Calculated properties

Crystal & Space group & Method & Remark & Result \\
\hline
BaY$_{6}$Si$_{3}$B$_{6}$O$_{24}$F$_{2}$ & P3m1 & r²SCAN & - & largest squared electromechanical coupling factor for thickness-shear vibration 2.2 %; max. e31,f (clamped film) 0.26 C/m2; max. energy harvesting FoM 0.78 GPa \\
NiSi2 & Cmce & r²SCAN & without LO-TO splitting & highest Γ-point phonon frequency 416 cm^-1 \\